formula	symmetry	theory	remark	highest optical phonon frequency at Γ [cm-1]
Sc2(SeO3)3·3H2O	No. 161	DFT-r2SCAN	without LO-TO splitting	3644
Bi3SeS3	No. 11	r2SCAN+rVV10	has imaginary modes; without LO-TO splitting	278
Rh2Si	Pnma	DFT-r2SCAN	without LO-TO splitting	368
KMg(NH)(NH2)	No. 62	DFT-r2SCAN	without LO-TO splitting	3513
Li2UMo2O10	P-1	DFT-r2SCAN	without LO-TO splitting	951
SrRhTeO6	No. 149	DFT-r2SCAN	without LO-TO splitting	682
TlPd3O4	No. 225	DFT-r2SCAN	without LO-TO splitting	607
BaAu2Sn2	No. 129	DFT-r2SCAN	has imaginary modes; without LO-TO splitting	147
Ba2AgInO4	No. 123	DFT-r2SCAN	without LO-TO splitting	660
Rb2PtTe2	No. 71	r2SCAN+rVV10	without LO-TO splitting	181
Ba2As2TeO9	No. 2	DFT-r2SCAN	without LO-TO splitting	915
InTiF6	No. 2	r2SCAN+U	without LO-TO splitting	610
Ge5Si11	Cm	DFT-r2SCAN	without LO-TO splitting	501
C4H7LiO2	No. 14	r2SCAN+rVV10	without LO-TO splitting	3095
NdBi2O4Cl	No. 123	DFT-r2SCAN	without LO-TO splitting	530
SrPuO4	C2/m	DFT-r2SCAN	without LO-TO splitting	653